{"compound": "a-Ga-Zn-O (cation ratio Ga:Zn = 2:1)", "system": "Ga atom (neighbours O at 1.80, 1.80 and 1.92 Å; nearest metal Ga at 2.80 Å; 1.65 Å from the defect) with the most spin in its sphere at an O vacancy holding one H (charge 0; as H on metal; the missing O was bonded to 2 Ga and 1 Zn; nearest metals Ga at 1.6 Å, Ga at 1.8 Å, Zn at 2.1 Å, Ga at 3.2 Å and Ga at 3.3 Å)", "method": "r2SCAN meta-GGA", "remark": "not checked against measurements; a learned potential made the glass; this method's Ga and In couplings were 30 to 70% too small in two measured radicals; the isotropic part lacks core polarization; this form is never the stable one in HSE06", "isotropic ⁶⁹Ga hyperfine coupling [MHz]": 1029, "principal ⁶⁹Ga hyperfine value (smallest in size) [MHz]": 964, "principal ⁶⁹Ga hyperfine value (middle in size) [MHz]": 966, "principal ⁶⁹Ga hyperfine value (largest in size) [MHz]": 1158}
{"compound": "RuF5* + H* -> RuF4* + HF* on Ru (0001)", "method": "r2SCAN+rVV10//rev-vdW-DF2", "remark": "the same calculation in rev-vdW-DF2 missed its lab check; probably too high; only an estimate, as no saddle converged", "activation barrier from the separately adsorbed reactants [eV]": 1.50}